Computed values

Formula	Case	Functional	Remark	Result
α-Al₂O₃	defect pair of C at the Al position and Ge at the Al position, net charge +2 e	DFT (r2SCAN)	such values missed their lab check, which had only other elements	initial-state Al 2p binding-energy shift from the perfect crystal (mean over 2 atoms 3.1 Å from the defect's centre) 0.30 eV; initial-state Al 2p binding-energy shift from the perfect crystal (mean over 3 atoms 3.8 Å from the defect's centre) 0.98 eV
AlN	defect pair of S at the N position and a N-site vacancy, net charge 0 e	DFT (r2SCAN)	such values missed their lab check, which had only other elements	initial-state Al 2p binding-energy shift from the perfect crystal (one atom 1.4 Å from the defect's centre) -0.27 eV; initial-state Al 2p binding-energy shift from the perfect crystal (one atom 2.3 Å from the defect's centre) 0.04 eV; initial-state Al 2p binding-energy shift from the perfect crystal (one atom 2.4 Å from the defect's centre) -0.12 eV; initial-state Al 2p binding-energy shift from the perfect crystal (one atom 2.7 Å from the defect's centre) 0.27 eV; initial-state Al 2p binding-energy shift from the perfect crystal (one atom 2.8 Å from the defect's centre) 0.35 eV; initial-state Al 2p binding-energy shift from the perfect crystal (one atom 3.2 Å from the defect's centre) -0.29 eV